Computed values

1. Al₆As₅Sb (P3m1), (0001) biaxial strain, ε = +1.5%: PET-OMat-S+D3(BJ) (machine-learned potential) V/N 24 Å^3/atom
2. Al₂GaZr (I4/mmm), at 10 gigapascals: HSE06 V/N 16 Å^3/atom